{"compound": "(100)-oriented MgZn₂Te₃ surface", "space_group": "I-4m2", "system": "10.9 Å thick film", "method": "HISS", "calculated smallest direct gap [eV]": 3.061}